Ge3O4 [P42/mbc] by r²SCAN -> square root of the per-axis mean-square displacement (MSD) of Ge at 298 K 0.084 angstrom, square root of the per-axis mean-square displacement (MSD) of O at 298 K 0.088 angstrom
Ba3(AsO4)2 [R-3m] by r²SCAN -> square root of the per-axis mean-square displacement (MSD) of Ba at 298 K 0.098 angstrom, square root of the per-axis mean-square displacement (MSD) of As at 298 K 0.077 angstrom, square root of the per-axis mean-square displacement (MSD) of O at 298 K 0.118 angstrom
CdBeO2 [I-42d] by r²SCAN -> square root of the per-axis mean-square displacement (MSD) of Cd at 298 K 0.091 angstrom, square root of the per-axis mean-square displacement (MSD) of Be at 298 K 0.076 angstrom, square root of the per-axis mean-square displacement (MSD) of O at 298 K 0.079 angstrom
NaZnHP2O7 [P-1] by r²SCAN -> square root of the per-axis mean-square displacement (MSD) of Na at 298 K 0.148 angstrom, square root of the per-axis mean-square displacement (MSD) of Zn at 298 K 0.091 angstrom, square root of the per-axis mean-square displacement (MSD) of H at 298 K 0.143 angstrom, square root of the per-axis mean-square displacement (MSD) of P at 298 K 0.076 angstrom, square root of the per-axis mean-square displacement (MSD) of O at 298 K 0.100 angstrom
Be2(BO3)(OH) [Pbca] by r²SCAN -> square root of the per-axis mean-square displacement (MSD) of Be at 298 K 0.074 angstrom, square root of the per-axis mean-square displacement (MSD) of H at 298 K 0.144 angstrom, square root of the per-axis mean-square displacement (MSD) of B at 298 K 0.069 angstrom, square root of the per-axis mean-square displacement (MSD) of O at 298 K 0.078 angstrom
G-phase Hf6Co7Al16 by r²SCAN -> square root of the per-axis mean-square displacement (MSD) of Hf at 298 K 0.068 angstrom, square root of the per-axis mean-square displacement (MSD) of Co at 298 K 0.069 angstrom, square root of the per-axis mean-square displacement (MSD) of Al at 298 K 0.068 angstrom
vlodavetsite (Ca2Al(SO4)2ClF2·4H2O) by r²SCAN -> square root of the per-axis mean-square displacement (MSD) of Ca at 298 K 0.098 angstrom, square root of the per-axis mean-square displacement (MSD) of Al at 298 K 0.101 angstrom, square root of the per-axis mean-square displacement (MSD) of H at 298 K 0.179 angstrom, square root of the per-axis mean-square displacement (MSD) of S at 298 K 0.095 angstrom, square root of the per-axis mean-square displacement (MSD) of Cl at 298 K 0.155 angstrom, square root of the per-axis mean-square displacement (MSD) of O at 298 K 0.127 angstrom
In3SnO6 [R-3] by r²SCAN -> square root of the per-axis mean-square displacement (MSD) of In at 298 K 0.071 angstrom, square root of the per-axis mean-square displacement (MSD) of Sn at 298 K 0.066 angstrom, square root of the per-axis mean-square displacement (MSD) of O at 298 K 0.085 angstrom
K2SiP2 [Ibam] by r²SCAN+rVV10 -> square root of the per-axis mean-square displacement (MSD) of K at 298 K 0.148 angstrom, square root of the per-axis mean-square displacement (MSD) of Si at 298 K 0.103 angstrom, square root of the per-axis mean-square displacement (MSD) of P at 298 K 0.120 angstrom
Zr5AlSb3 [P63/mcm] by r²SCAN -> square root of the per-axis mean-square displacement (MSD) of Zr at 298 K 0.069 angstrom, square root of the per-axis mean-square displacement (MSD) of Al at 298 K 0.074 angstrom, square root of the per-axis mean-square displacement (MSD) of Sb at 298 K 0.070 angstrom
BaAuGa [P213] by r²SCAN -> square root of the per-axis mean-square displacement (MSD) of Ba at 298 K 0.120 angstrom, square root of the per-axis mean-square displacement (MSD) of Au at 298 K 0.118 angstrom, square root of the per-axis mean-square displacement (MSD) of Ga at 298 K 0.122 angstrom
CoU2O6 [P321] by r²SCAN+U -> square root of the per-axis mean-square displacement (MSD) of Co at 298 K 0.078 angstrom, square root of the per-axis mean-square displacement (MSD) of U at 298 K 0.060 angstrom, square root of the per-axis mean-square displacement (MSD) of O at 298 K 0.089 angstrom